Computed values

InCuPt2 (space group #123); WC; density of states within about 0.2 eV of the Fermi level: 0.266 states/eV per atom; mean Fermi velocity: 6.227 10⁵ m/s
B2NP (space group P-3m1); rVV10; density of states within about 0.2 eV of the Fermi level: 0.296 states/eV per atom; mean Fermi velocity: 9.515 10⁵ m/s
Bi2AlGa (space group #156); GGA-PBEsol (remark: doubtful); density of states within about 0.2 eV of the Fermi level: 0.043 states/eV per atom
breithauptite (NiSb); GGA-PBEsol; density of states within about 0.2 eV of the Fermi level: 0.514 states/eV per atom; mean Fermi velocity: 6.678 10⁵ m/s; melting point: 1329 K; vs measured: melting point = 1147 °C (hexagonal)
Ni2PtFe (space group #65); LAK; density of states within about 0.2 eV of the Fermi level: 0.573 states/eV per atom; mean Fermi velocity: 4.297 10⁵ m/s; spin polarisation near the Fermi level: -55.03 %; largest spin moment on one atom: 3.219 μB
SnCuNi2 (space group #216), at 8 GPa; GGA-PBE; density of states within about 0.2 eV of the Fermi level: 0.540 states/eV per atom; mean Fermi velocity: 6.305 10⁵ m/s
LuMn2Si2 (space group I4/mmm); SCAN; density of states within about 0.2 eV of the Fermi level: 0.536 states/eV per atom; spin polarisation near the Fermi level: -30.87 %; largest spin moment on one atom: 2.418 μB
Zn2AuHf3 (space group #164); DFT-LDA; density of states within about 0.2 eV of the Fermi level: 0.966 states/eV per atom
Sc2La3As5 (space group #12), at 6 GPa; GGA-PBE; density of states within about 0.2 eV of the Fermi level: 0.156 states/eV per atom
Al4IrPt3 (space group #146), +2% uniaxial strain along [0001]; revPBE; density of states within about 0.2 eV of the Fermi level: 0.466 states/eV per atom
ZnCuLa (space group #44), on the lattice of CeCuZn; GGA-PBE; density of states within about 0.2 eV of the Fermi level: 0.610 states/eV per atom
TiMoS3Te (space group #156); DFT-LDA; density of states within about 0.2 eV of the Fermi level: 0.659 states/eV per atom; largest spin moment on one atom: 0.185 μB